First-principles data

At the PBE+D3(BJ) level, a sheet of BiSbS3 [C2/m] (1 layer) shows a cleavage energy Ecl of 0.35 J m-2.
According to r2SCAN+D3(BJ), a sheet of monoclinic In6Se5S [Cm, No. 8] (2-layer slab) has a cleavage energy Ecl of 0.26 J m-2.
According to rev-vdW-DF2, a sheet of TiCrCl6 [C2] (2 layers) has a cleavage energy Ecl of 0.21 J m-2.
According to SevenNet-l3i5+D3(BJ) (machine-learned potential), a sheet of WMoS4 [Pmmn] (3 layers) has a cleavage energy Ecl of 0.56 J m-2.
According to rev-vdW-DF2, a sheet of alpha-SnSe [Pnma, No. 62] (1L nanosheet) (remark: doubtful) has a cleavage energy Ecl of 0.48 J m-2.
At the r2SCAN+rVV10 level, a sheet of monoclinic Sn2GeZnO4 [Pm, No. 6] (1L nanosheet) shows a cleavage energy Ecl of 0.39 J m-2.
According to PET-MAD-S 1.6+D3(BJ) (machine-learned potential), a sheet of rhombohedral MoAsF [R3m, No. 160] (1L nanosheet) has a cleavage energy Ecl of 0.52 J m-2.
According to PET-MAD-S 1.6+D3(BJ) (machine-learned potential), a sheet of BiSb3SeTe5 [Cm] (1 layer) has a cleavage energy Ecl of 0.35 J m-2.
According to rev-vdW-DF2, a sheet of α-PbO [P4/nmm, No. 129] (2-layer slab) has a cleavage energy Ecl of 0.29 J m-2.
According to DFT (LDA), a sheet of C [R-3m] (2 layers) has a cleavage energy Ecl of 0.64 J m-2.
At the PBE+D3(BJ) level, a sheet of monoclinic MoReS3Se [Pm, No. 6] (2-layer slab) shows a cleavage energy Ecl of 0.59 J m-2.
According to PBE+D3(BJ), a sheet of trigonal PbTiCl3I3 [P3, No. 143] (2-layer slab) has a cleavage energy Ecl of 0.20 J m-2.